At the r²SCAN level, RhCo₂Pt₂ (C2/m) shows a net magnetization of 1.1 μB/atom.